Task: estimate the r2SCAN+rVV10 result for TaO2(ClO2) (C2, No. 5).
Answer: heat of formation -1.65 eV atom⁻¹

Q: What does DFT (r2SCAN) give for KAgBr2 (R-3m, No. 166)?
A: The heat of formation is -1.18 eV atom⁻¹.

Q: What does DFT (r2SCAN) give for niobium subnitride (I41/amd, No. 141)?
A: The heat of formation is -0.95 eV atom⁻¹.
As measured, Nb2N (phase not stated) has a formation enthalpy of -59.9 kcal/mol, or -0.866 eV/atom (298 K).

Task: estimate the DFT (r2SCAN) result for Rb3(CN)(N3)Br (P1, No. 1).
Answer: heat of formation -0.63 eV atom⁻¹

Task: estimate the DFT (r2SCAN) result for Yb2P (R-3m).
Answer: heat of formation -1.03 eV atom⁻¹

Task: estimate the rev-vdW-DF2 result for LiBiOI2 (P4/nmm).
Answer: heat of formation -1.08 eV atom⁻¹

Q: What does r2SCAN+U+rVV10 give for NaMnCrBr6 (P312, No. 149)?
A: The heat of formation is -1.15 eV atom⁻¹.

Q: What does DFT (r2SCAN) give for LiBeN (P21/c, No. 14)?
A: The heat of formation is -1.00 eV atom⁻¹.

Task: estimate the DFT (r2SCAN) result for Mg2GeTe4 (Pnma, No. 62).
Answer: heat of formation -0.60 eV atom⁻¹

Q: What does hybrid DFT (HSE06) give for SrZnF4 (I41/a)?
A: The heat of formation is -3.29 eV atom⁻¹.

Q: What does r2SCAN+rVV10 give for RbBaScBr6 (P21, No. 4)?
A: The heat of formation is -2.19 eV atom⁻¹.

Q: What does DFT-PBEsol give for Ac2C2I (P3121, No. 152)?
A: The heat of formation is -0.56 eV atom⁻¹.

Q: What does DFT (r2SCAN) give for MgH3SCl3 (Pm, No. 6)?
A: The heat of formation is -1.00 eV atom⁻¹.

Task: estimate the DFT-PBEsol result for Mg2RhPd (Fm-3m).
Answer: heat of formation -0.58 eV atom⁻¹

Task: estimate the DFT (r2SCAN) result for LiMgGe (F-43m).
Answer: heat of formation -0.21 eV atom⁻¹

Task: estimate the r2SCAN+U result for Rb2NiF5 (P4/mmm, No. 123).
Answer: heat of formation -2.57 eV atom⁻¹